Simulation summary

Compound; Method; Result
negatively charged NV center in diamond with a cap germanium atom and a side silicon atom at a strain of (+2, +2, −2)%; our DFT code (PBE, 216 sites); "zero-field splitting D 1899 MHz; contact coupling a of ¹³C at C1 127 MHz; dipolar coupling b of ¹³C at C1 24.9 MHz"
negatively charged NV center with a back carbon atom in cubic SiC strained by (+2%, +2%, 0%); VASP (PBE); "zero-field splitting D 1829 MHz; rhombic splitting E 402 MHz; contact coupling a of ¹³C at C1 41.1 MHz"